Task: estimate the r²SCAN+rVV10 result for monoclinic VHf<sub>2</sub>SeS<sub>5</sub> (Cm) (at p = 2 GPa).
Answer: net magnetic moment μ 0.11 μB per atom

Task: estimate the DFT-PBEsol result for tetragonal W<sub>3</sub>FeCo<sub>4</sub> (I4/mmm).
Answer: net magnetic moment μ 0.00 μB per atom

Task: estimate the DFT-PBEsol result for rhombohedral CoPd (R-3m) (at p = 9 GPa).
Answer: net magnetic moment μ 1.07 μB per atom
Experimentally, CoPd (phase not stated) at ambient pressure has a saturation moment per atom of 1.16 μB.

Q: What does PBEsol+U give for tetragonal Rb<sub>2</sub>VF<sub>4</sub> (I4/mmm) (magnetic ordering: UUD)?
A: The net magnetic moment μ is 0.14 μB per atom.

Task: estimate the DFT-r2SCAN result for Mn3Ge (Pm-3m) (+4.5% shear strain between [001] and [110]).
Answer: net magnetic moment μ 2.31 μB per atom
When unstrained Mn3Ge (D0_22, I4/mmm) is measured, the saturation moment per atom is 0.23 μB (298 K, composition Mn3.4Ge).

Task: estimate the DFT-PBEsol result for trigonal MoRu<sub>6</sub>Co<sub>3</sub> (P3m1) ((10-10) plane strained biaxially by +3%, remaining dimensions unchanged).
Answer: net magnetic moment μ 0.44 μB per atom

Task: estimate the HSEsol result for CuNiPt2 (P-1) (remark: doubtful).
Answer: net magnetic moment μ 0.40 μB per atom

Q: What does DFT-HSE06 give for tetragonal Ba<sub>2</sub>NiP<sub>2</sub> (I4/mmm) (at p = 3 GPa)?
A: The net magnetic moment μ is 0.40 μB per atom.

Q: What does DFT-PBEsol give for monoclinic FeNi<sub>2</sub>Te<sub>4</sub> (C2/m) (+1% equibiaxial strain in (100))?
A: The net magnetic moment μ is 0.09 μB per atom.

Q: What does DFT-PBEsol give for trigonal Cs<sub>2</sub>FeF<sub>6</sub> (P-3m1) ((10-10)-layered antiferromagnetic order)?
A: The net magnetic moment μ is 0.11 μB per atom.

Q: What does r²SCAN-L give for monoclinic Zr<sub>2</sub>Ti<sub>2</sub>CrN<sub>5</sub> (Cm) (magnetic configuration: parallel)?
A: The net magnetic moment μ is 0.23 μB per atom.

Task: estimate the DFT-PBEsol result for orthorhombic AgFe<sub>2</sub>SbTe<sub>4</sub> (Aem2) ((001) plane strained biaxially by +2.4%, remaining dimensions unchanged).
Answer: net magnetic moment μ 0.03 μB per atom